Calculations on N2O3Ti3 (Cmcm) with r²SCAN yield a bulk-to-shear modulus ratio of 2.16, a longitudinal wave velocity of 8.96 km/s, a transverse elastic wave velocity vt of 4.80 km/s, a Debye-averaged speed of sound of 5.36 km/s, a Debye temperature (ΘD) of 708 K and a minimum lattice thermal conductivity of 2.0 W m⁻¹ K⁻¹.
Calculations on As2HfO7 (P2_1/c) with r²SCAN yield an average Hf Bader charge of 2.84 e, an average As Bader charge of 2.92 e and an average O Bader charge of -1.24 e.
Calculations on InPt2RhSn2Y3 (Amm2) with r²SCAN yield a number of electrons in occupied 5p states per Sn atom of 2.8 and a DOS-weighted average of E − EF over occupied Sn 5p states of -2.97 eV.
Calculations on intermetallic TaNb14Au (P4/mmm) with r²SCAN yield a NN Nb–Nb separation of 2.82 angstrom, a nearest-neighbour bond length d(Ta–Nb) of 2.85 angstrom and a nearest-neighbour bond length d(Nb–Au) of 2.89 angstrom.
Calculations on NiIrO4 (Cmmm) with r²SCAN+U yield a formation enthalpy of -1.00 eV per atom.
With r²SCAN, we obtain for Cu3(CO3)2(OH)2 (P21/c) a stiffness coefficient c11 of 75.0 GPa, a stiffness coefficient c12 of 34.0 GPa, a stiffness coefficient c13 of 48.2 GPa, a stiffness coefficient c22 of 78.5 GPa, a stiffness coefficient c23 of 40.1 GPa and a stiffness coefficient c33 of 118 GPa.
Measurements on AcCl3 (P63/m) find a density of 4.81 g/cm³. Calculations on the actinium chloride AcCl3 (P6_3/m) with r²SCAN+rVV10 yield a shear modulus G of 16.9 GPa, a Young's modulus (Y) of 43.1 GPa, a Poisson's ratio ν of 0.28, a theoretical density of 4.84 g cm⁻³, a bulk modulus of elasticity of 31.0 GPa and a Ranganathan–Ostoja-Starzewski anisotropy index of 0.84.
Calculations on the zirconium molybdenum antimonide ZrMoSb4 (Cm) with r²SCAN yield a zirconium electric field gradient (Vzz) of -3.66 ×10²¹ V/m², a zirconium electric field gradient (EFG) asymmetry parameter of 0.54, a modulus of the zirconium nuclear quadrupole coupling e²Qq/h of 15.6 MHz, a highest nuclear quadrupole resonance frequency of zirconium of 4.44 MHz, a molybdenum electric field gradient (Vzz) of -8.11 ×10²¹ V/m² and a molybdenum electric field gradient (EFG) asymmetry parameter of 0.60.
Calculations on the sodium cerium plutonium sulfide Na4CePu3S8 (R-3m) with r²SCAN yield an average Na Bader charge of 0.87 e, an average Ce Bader charge of 1.87 e, an average Pu Bader charge of 1.82 e and an average S Bader charge of -1.35 e.
With r²SCAN, we obtain for the calcium iridium fluoride CaIrF6 (R-3) a mean combined spin moment of each Ir atom and the polarization it induces of 1 μ_B.
Calculations on BSiTa4 (P4/mcc) with r²SCAN yield a bulk modulus K of 242 GPa.
With r²SCAN+rVV10, we obtain for the neodymium holmium indium telluride Nd2HoIn3Te6 (C2/m) a DOS at EF with SOC of 0.03 per eV per atom.
With r²SCAN+rVV10, we obtain for the sodium indium tin selenide Na2In2SnSe6 (C2/m) a calculated SOC-corrected minimum direct gap of 1.26 eV.
With r²SCAN shifted to the HSE06 gap, we obtain for CsH3Li2O3 (P2_1/m) a n (E ∥ b, λ = 589 nm) of 1.59, a refractive index along a* (λ = 589 nm) of 1.60 and a nc(589 nm) of 1.61.
With r²SCAN, we obtain for BaYMg6 (P-6m2) a barium electric field gradient (Vzz) of 0.49 ×10²¹ V/m², a barium electric field gradient (EFG) asymmetry parameter of 0.00, a modulus of the barium nuclear quadrupole coupling e²Qq/h of 2.82 MHz, a highest nuclear quadrupole resonance frequency of barium of 1.41 MHz, an yttrium electric field gradient (Vzz) of 3.88 ×10²¹ V/m² and an yttrium electric field gradient (EFG) asymmetry parameter of 0.00.
Calculations on Zr3Ir2Au3 (P-62m) with r²SCAN yield a plasma frequency ωp of 3.58 eV, an RMS Fermi velocity of 4.25 ×10⁵ m/s, a ρλ of 17.6 ×10⁻¹⁶ Ω m², a min. plasma freq. of 3.52 eV, a highest plasma frequency ωp in any direction of 3.71 eV and a best-axis ρλ of 17.3 ×10⁻¹⁶ Ω m².